Formula	Symmetry	Case	Theory	Result
ZrSi5N8	Pm, No. 6	+3% (010) biaxial strain	DFT (PBEsol)	calculated direct gap Eg,dir 1.936 eV
ScZnAlO4	R3m	-1% biaxial strain in the (0001) plane	DFT (PBE)	strain energy per atom 2.072 meV/atom; average in-plane normal stress (+ tensile, − compressive) -3.041 GPa